Computed values

Calculations on jarandolite CaB₃O₄(OH)₃ with r²SCAN yield an ε_s of 6.1. Calculations on positive charge carriers (holes) in orthorhombic lead tetraborate (#31) with r²SCAN+SOC yield an absolute Seebeck coefficient S(T = 600 K) at doping level N = 1e+18 cm⁻³ of 682 μV/K, an absolute Seebeck coefficient S(T = 600 K) at doping level N = 1e+19 cm⁻³ of 484 μV/K, an absolute Seebeck coefficient S(T = 600 K) at doping level N = 1e+20 cm⁻³ of 290 μV/K and an absolute Seebeck coefficient S(T = 600 K) at doping level N = 1e+21 cm⁻³ of 130 μV/K.